Calculations on orthorhombic Li₂PdF₅ (space group Cmcm, no. 63) with r2SCAN yield a largest spin moment within a sphere of 0.50 μB. Calculations on orthorhombic CaMg₁₄TiO₁₆ (space group Pmmm, no. 47) with r2SCAN+U yield a largest spin moment within a sphere of 1.27 μB. With r2SCAN+U, we obtain for monoclinic CoFe(PO₄)F (space group Cc, no. 9) a largest spin moment within a sphere of 3.43 μB, a mean spin splitting in the top 1 eV of filled states of 0.003 eV, a mean spin splitting in the bottom 1 eV of empty states of 0.007 eV and a best other order less best altermagnet of -0.2 meV per magnetic atom. With r2SCAN+rVV10, we obtain for monoclinic MnNb₂S₆ (space group C2/m, no. 12) a largest spin moment within a sphere of 3.07 μB. With r2SCAN, we obtain for tetragonal MgMnPt₂ (space group P4/mmm, no. 123) a largest spin moment within a sphere of 4.06 μB. In the lab, K2FeF5 (Pna21) shows an ordered moment of 3 μB (for Fe, extrapolated to 0 K). With r2SCAN+U, we obtain for orthorhombic K₂FeF₅ (space group Pnma, no. 62) a largest spin moment within a sphere of 4.02 μB and a best other order less best altermagnet of -35 meV per magnetic atom. Calculations on BaAgW2O8 (space group P-1) with r2SCAN yield a largest spin moment within a sphere of 0.38 μB. Calculations on tetragonal Ba₂CuAmO₆ (space group I4/m, no. 87) with r2SCAN+U yield a largest spin moment within a sphere of 3.28 μB. Calculations on CeRhPb (space group P-62m) with r2SCAN yield a largest spin moment within a sphere of 0.80 μB. Calculations on monoclinic Gd₂SCl₄ (space group C2/c, no. 15) with r2SCAN yield a largest spin moment within a sphere of 6.97 μB and a best other order less best altermagnet of -0.4 meV per magnetic atom. With r2SCAN+U, we obtain for Ba2Ca2Cu3HgO8 (space group P4/mmm) a largest spin moment within a sphere of 0.55 μB. With r2SCAN+U+rVV10, we obtain for CrF4 (space group C2/c) a largest spin moment within a sphere of 1.55 μB, a mean spin splitting in the top 1 eV of filled states of 0.007 eV and a mean spin splitting in the bottom 1 eV of empty states of 0.012 eV.